## bare Mo(110) versus 4H-SiC(0001), with one H on each top Si atom, initial uptake of MoO2Cl2 with no inhibitor, precursor at 10 Pa
transition-state theory on r2SCAN+rVV10 (no better than guessing on published processes) results
remark: this method missed its lab check on sticking probabilities; first steps on ideal surfaces, not a film's selectivity; the limits are for a further step that takes 1 s or no time; this approach missed its lab check on selectivity; uptake on Mo(110) may be too high
lower limit of log10 of the uptake rate on Mo(110) over that on H-terminated SiC (400 °C): 11.3
lower limit of log10 of the uptake rate on Mo(110) over that on H-terminated SiC (550 °C): 10.1
upper limit of log10 of the uptake rate on Mo(110) over that on H-terminated SiC (400 °C): 12.4
upper limit of log10 of the uptake rate on Mo(110) over that on H-terminated SiC (550 °C): 13.2